First-principles data

cesium hexabromopalladate(IV) (I4/mmm)
functional: optB86b-vdW
density: 4.84 g/cm³
decomposition energy (negative if stable): 56 meV atom⁻¹

C$_{6}$SbY$_{2}$ (P$\bar{3}$m1)
functional: r2SCAN+rVV10
magnetization M: 0.00 Bohr magnetons per atom

CsF$_{4}$H$_{4}$I (R3)
functional: PBE
mean atomic volume: 23.7 Å³ per atom

GdScAl2 (P4/mmm)
functional: r²SCAN
site magnetic moment (max.): 7.29 Bohr magnetons
μ_0M_s: 0.00 T
abs((N_↑ − N_↓)/(N_↑ + N_↓)) at E$_{F}$: 0.0 %
energy of the lowest non-ferromagnetic order relative to the ferromagnetic state: -5 meV per magnetic atom

K2PbO2 (Cm)
functional: HSE06+D3
computed smallest direct gap: 3.49 eV
density: 5.02 g/cm³

SSb$_{2}$Tl$_{2}$ (R$\bar{3}$m)
functional: r2SCAN+rVV10
density: 7.11 g/cm³
E$_{coh}$: 2.90 eV atom⁻¹
D(E$_{F}$): 0.12 per eV per atom

GdCdTl (P63mc)
functional: r²SCAN
magnetization M: 0.00 Bohr magnetons per atom

germanium arsenide (R3m)
functional: optB86b-vdW
heat of formation: -0.01 eV atom⁻¹